## first transition state in the aqueous cleavage of the Zr-N bond of ZrF3-NH2 (a cluster model of the oxidised surface of a nitride of Zr) by HF with H3O⁺, 3 further explicit waters, etchant at 1 mol/L, its parts already together, a path on which the metal first binds the new group; at this point: Zr-F forms and H transfer
B3LYP-D4/C-PCM results
Zr(central)–N(leaving) bond length: 2.333 angstrom
imaginary frequency magnitude: 99 1/cm
r(Zr–F, forming): 2.741 angstrom
attack angle relative to the bond to the leaving group: 71 °

## second transition state in the aqueous cleavage of the Zr-N bond of ZrF3-NH2 (a cluster model of the oxidised surface of a nitride of Zr) by F⁻, 3 further explicit waters, etchant at 1 mol/L, a path on which the metal first binds the new group; at this point: Zr-N breaks
B3LYP-D4/C-PCM results
Zr(central)–N(leaving) bond length: 2.952 angstrom
imaginary frequency magnitude: 187 1/cm

## the second transition state in the aqueous cleavage of the Zr-N bond of Zr(OH)3-NHZr(OH)3 (a cluster model of the oxidised surface of a nitride of Zr) by HF2⁻, 3 further explicit waters, etchant at 1 mol/L, a path on which the metal first binds the new group; at this point: Zr-F forms
B3LYP-D4/C-PCM results
Zr(central)–N(leaving) bond length: 2.293 angstrom
imaginary frequency magnitude: 124 1/cm
r(Zr–F, forming): 2.970 angstrom
attack angle relative to the bond to the leaving group: 94 °